{"compound": "GaAlSiO4", "space_group": "Pna2_1", "method": "r2SCAN", "volumetric mass density [g/cm^3]": 3.11, "cohesive energy [eV atom⁻¹]": 5.82}
{"compound": "Tl5SrTiTaSe8", "space_group": "P2", "method": "r2SCAN+rVV10", "bulk modulus B [GPa]": 28}